Simulation summary

Within PW91, the (100) surface plane of CaNi2As2 in I4/mmm (4.1 Å film) is found to have an E_vac − E_F of 4.77 eV.

Within PBEsol, the (010) surface plane of FeB-type titanium monoboride (6.1 Å film) is found to have an E_vac − E_F of 3.93 eV.

The (100) surface plane of ordered Si2.5Ge1.5C in I-4m2 (7.2 Å film) was studied in PBEsol, where its E_vac − E_F equals 4.75 eV.

Within r2SCAN, a (110) film of FeCo (about 10 Å thick, with Mn for the outermost Co) is found to have an E_vac − E_F of 4.47 eV.

Within SCAN, the (010) surface plane of Ge2SiC3 in Cm (4.8 Å film) is found to have an E_vac − E_F of 4.81 eV.

The (001) surface plane of LiCoAs in P4/nmm (12.1 Å film) was studied in PBEsol, where its E_vac − E_F equals 2.93 eV.

P substituting for Se in a sheet of TaSe2 (1 in 24) was studied in PBE, where its E_vac − E_F equals 5.42 eV.

Within LDA, the (11-20) surface plane of TaPbS2 in P6_3/mmc (4.9 Å film) is found to have an E_vac − E_F of 4.50 eV.

In the lab, PbS (Fm-3m) shows a work function of 4.8 eV. Within PBEsol, the (110) surface of galena (PbS) in Fm-3m (10.4 Å film) (remark: doubtful) is found to have an E_vac − E_F of 4.34 eV.

Within PBE, the (110) surface plane of HfTaC2 in P4/mmm (11.3 Å film) is found to have an E_vac − E_F of 3.39 eV.

The (101) surface plane of Co2NiSi6 in I4/mmm (7.4 Å film) was studied in PBE, where its E_vac − E_F equals 4.91 eV.

The (100) surface of Hf4N3 in I4/mmm (11.3 Å film) was studied in PBEsol, where its E_vac − E_F equals 2.51 eV.

A (101)-cut slab of Th2Cu (about 9 Å thick, with Zn for the outermost Cu) was studied in r2SCAN, where its E_vac − E_F equals 3.29 eV.

The (11-20) surface plane of NiAs-type chromium antimonide (8.0 Å film) was studied in PBE, where its E_vac − E_F equals 4.57 eV.

The (100) surface plane of TiFe3Co2 in Cmmm (6.0 Å film) was studied in PBE (remark: doubtful), where its E_vac − E_F equals 4.60 eV.

Within PBE, the (010) surface plane of marcasite-type copper diselenide (12.2 Å film) is found to have an E_vac − E_F of 5.04 eV.